Calculated properties

Task: estimate the r²SCAN+U result for the (10$\bar{1}$0) surface plane of strontium nickel fluoride (SrNi$_{2}$F$_{6}$) (P$\bar{3}$1m) (a half-occupied layer of SrF$_{2}$ termination above Ni).
Answer: surface formation energy 0.84 J m⁻²

Q: What does HSE give for Cl on O's site next to N on O's site in monoclinic ZrO2 (P21/c)?
A: The binding energy E$_{b}$ for Cl$_\text{O}$[1+] + N$_\text{O}$[2+] -> (Cl$_\text{O}$–N$_\text{O}$)[3+] (positive means attraction) is 0.34 eV, the binding energy E$_{b}$ for Cl$_\text{O}$[1+] + N$_\text{O}$[1-] -> (Cl$_\text{O}$–N$_\text{O}$)[0] (positive means attraction) is 0.25 eV and the binding energy E$_{b}$ for Cl$_\text{O}$[0] + N$_\text{O}$[1-] -> (Cl$_\text{O}$–N$_\text{O}$)[1-] (positive means attraction) is 0.15 eV.